crystal  space group  case  functional  remark  net μ_spin per cell [μB]  largest on-site spin moment [μB]
Al4N3P  Pm  neutral aluminum vacancy (VAl) (site 4 of 4), biaxially strained by +1.5% in the (001) plane (ordered-cell indices), supercell of 32 atoms  PBE  -  1  0.269
HfCoSi  Imm2  neutral cobalt interstitial (Co_i), biaxially strained by -0.75% in the (110) plane (ordered-cell indices), supercell of 24 atoms  vdW-DF-C09  -  0.003  0.002
MgF2  Pa-3  S substituting for F, 1 in 16  revPBE  -  1  0.705
CrAlO2Cl2  Pmm2  cobalt incorporated on the chromium sublattice (CoCr), site fraction 1/4  r²SCAN+rVV10  -  11  2.772
Al3InN4  Pm-3m  titanium incorporated on the indium sublattice (TiIn), site fraction 1/4  PBE  -  0.989  0.711
zincblende GaP  F-43m  neutral gallium-on-phosphorus antisite defect (GaP), cell size N_atoms = 32  PBE+D3(BJ)  doubtful: the moment doesn't fit the electron count, so bands are partly filled on this k-mesh  0.878  0.105
Mg2Cd2STe3  Pmm2  gallium incorporated on the cadmium sublattice (GaCd) (next to 4 Te), site fraction 1/8  LDA  doubtful  0.499  0.120
marcasite FeS2  Pnnm  Bi substituting for S, under +2% of biaxial strain in the (001) plane, 1 in 16  RPBE  doubtful: the moment doesn't fit the electron count, so bands are partly filled on this k-mesh  0.898  0.282